Simulation summary

The jump of one host Pd atom into a neighboring Pd vacancy in Pd2Si (space group P-62m) (2.97 Å jump with fractional vector 0.26, -0.26, 0, from the 3f Pd site to an equivalent one) was studied in DFT (r2SCAN) (remark: not checked against measurements; the crystal distorts easily, so it may depend on the cell; may depend on the cell's size), where its migration barrier equals 2.40 eV.
Within harmonic transition-state theory on r²SCAN+rVV10//rev-vdW-DF2, the reaction (Cp)* → CHCHCHCHCH* on Ru(10-11) (remark: the same calculation in rev-vdW-DF2 missed its lab check on barriers) is found to have a log10 of the forward rate coefficient in s⁻¹ at 200 °C of 7.2, a log10 of the forward rate coefficient in s⁻¹ at 300 °C of 8.2, a log10 of the forward rate coefficient in s⁻¹ at 400 °C of 8.9 and a log10 k_b(300 °C) in s⁻¹, backward reaction of 5.8.
Within LAK on r²SCAN geometries, an O atom (neighbours Ga at 1.84 Å (which has 4 O), Zn at 1.94 Å (4 O), In at 2.06 Å (3 O); 2.83 Å from the defect) at an O vacancy holding one H (charge 0; as H on metal; the missing O was bonded to 2 In and 2 Zn; nearest metals Zn at 1.9 Å, In at 2.0 Å, In at 2.5 Å, Zn at 2.8 Å and In at 3.5 Å) in amorphous InGaZnO4 cooled from the melt at 270 K/ps (remark: not checked against measurements; a learned potential made the glass; this form is never the stable one in HSE06) is found to have an oxygen-17 isotropic hyperfine coupling (HFC) of -53.6 MHz, a ¹⁷O hyperfine tensor eigenvalue closest to zero of -40.0 MHz, a principal ¹⁷O HFCC (middle in magnitude) of -40.8 MHz and a principal value of A(¹⁷O) with the largest magnitude of -80.2 MHz.
gaseous Si(OMe)2(O2CH) (name: (formato)dimethoxosilicon) was studied in ωB97M-V//ωB97X-D3(BJ) (remark: not checked against measurements), where its first adiabatic ionization energy equals 5.92 eV.
gaseous Mo(PF3)2 (name: bis(trifluorophosphine)molybdenum) was studied in ωB97M-V//ωB97X-D3(BJ) (remark: not checked against measurements), where its negative-ion vertical detachment energy equals 1.85 eV.
near-interface oxygen vacancy in a-SiO2/a-InGaZnO4, structural model 2 (1.8 Å into the amorphous SiO2 from interface 2, total charge 0, reaction: the O vacancy + H2 → 2 H on its cations) was studied in HISS + transition-state theory with a kT/h prefactor (remark: one path at one site in one model; may include a change elsewhere in the stack; not checked against measurements), where its log10(k_f/s⁻¹) with zero-point energy correction at 125 °C equals -10.6, its log10(k_f/s⁻¹) with zero-point energy correction at 400 °C equals -0.7, its log10 of the ZPE-corrected reverse rate constant in s⁻¹ at 125 °C equals -14.8 and its log10 of the ZPE-corrected reverse rate constant in s⁻¹ at 400 °C equals -3.3.
Within r²SCAN on r²SCAN+rVV10 geometries, intact adsorbed HfCl4 on Si(100)-(2×1), with one F on each dimer atom (coverage 0.85 per nm²) (remark: at best metastable, as a reacted form is lower) is found to have a vacuum-level shift upon adsorption (vs. the adsorbate-free surface) of 0.05 eV.
Within DFT (r2SCAN), a substitutional cadmium impurity in diamond (C) (in its lowest form at each charge) is found to have a relaxation volume ΔV_rel of the 0 charge state of 15.4 Å³, a slope of the defect formation energy versus biaxial strain in the (001) plane (tensile positive) for charge state 0 of -772 meV/%, a lowest slope of formation energy vs. tensile strain among defect orientations, uniaxial stress along [110], charge 0 of -403 meV/% and a dE_f/dε for uniaxial stress ∥ [110] (ε > 0 in tension, q = 0, max. over orientations) of -359 meV/%.